Computed values

## SrCaMg2Ag4 (space group Pmm2)
MS1 results
remark: doubtful: it includes the strain energy of another functional's geometry
excess enthalpy over a mechanical mixture of Pmm2 SrCaAg6 and Pmm2 SrCaMg6: -145.2 meV atom⁻¹

## SrCaMg4Ag2 (space group Pmm2)
LAK results
remark: doubtful: it includes the strain energy of another functional's geometry
excess enthalpy over a mechanical mixture of Pmm2 SrCaAg6 and Pmm2 SrCaMg6: -38.14 meV atom⁻¹